{"formula": "cubic elemental silicon (Si)", "sg": "Fd3̄m", "case": "Re dopant on the Si lattice site at the Shockley partial with 30° between its line and Burgers vector, Burgers vector 1/6⟨112⟩, line along ⟨110⟩, glide plane (111), core structure: glide set, with its core atoms paired along the line, one defect per 15.4 Å of line", "xc": "HSE06 on r2SCAN geometries", "remark": "the same calculation in r2SCAN missed its lab check", "segregation energy to the dislocation for charge state -1, sign chosen so that positive means attraction [eV]": 0.46, "segregation energy to the dislocation for charge state 0, sign chosen so that positive means attraction [eV]": 0.47}
{"formula": "hexagonal carborundum (SiC)", "sg": "P6₃mc", "case": "Fe_Si at a 30° Si-core Shockley partial on the (0001) basal plane, 4H polytype, Burgers vector 1/3⟨1-100⟩, line along ⟨11-20⟩, glide plane (0001), core structure: glide set, with its core atoms paired along the line, one defect per 12.3 Å of line", "xc": "r2SCAN", "remark": "this method missed its lab check in Si", "E_b to the dislocation (E_b > 0 attractive), E_F at midgap, q_core = 0, q_bulk = -1 [eV]": 1.03, "segregation energy to the dislocation for charge state +1, sign chosen so that positive means attraction [eV]": 1.76, "segregation energy to the dislocation for charge state 0, sign chosen so that positive means attraction [eV]": 1.49, "segregation energy to the dislocation for charge state -1, sign chosen so that positive means attraction [eV]": 0.65, "segregation energy to the dislocation for charge state -2, sign chosen so that positive means attraction [eV]": 0.66}
{"formula": "cubic indium(III) phosphide (InP)", "sg": "F4̄3m", "case": "substitutional C on the P site at the P-core 90° Shockley partial, Burgers vector 1/6⟨112⟩, line along ⟨110⟩, glide plane (111), core structure: glide set, with the double-period reconstruction, one defect per 16.7 Å of line", "xc": "r2SCAN", "remark": "this method missed its lab check in Si; includes the potential of a charged line, which depends on the cell", "binding energy to the dislocation (positive = attractive) at a Fermi level 0.49 eV above the VBM [eV]": 0.58, "binding energy to the dislocation (positive = attractive) at a Fermi level 1.03 eV above the VBM [eV]": 0.58}
{"formula": "cubic germanium (Ge)", "sg": "Fd3̄m", "case": "Te_Ge at the perfect screw dislocation, Burgers vector 1/2⟨110⟩, line along ⟨110⟩, core structure: glide set, reconstructed with a double period, one defect per 16.1 Å of line", "xc": "HSE06 on r2SCAN geometries", "remark": "the same calculation in r2SCAN missed its lab check in Si; the clean core has a lower form, which was corrected for; an electronic state is unsure", "binding energy of the defect to the dislocation, positive for attraction, Fermi level 48% of the way from VBM to CBM, charge state 0 at the core vs +2 in the bulk [eV]": 1.04, "segregation energy to the dislocation for charge state +1, sign chosen so that positive means attraction [eV]": 1.11}